DFT results

DFT-r2SCAN run on intermetallic Ru₂Rh (space group C2/m) finished: formation energy = 0.0 eV/atom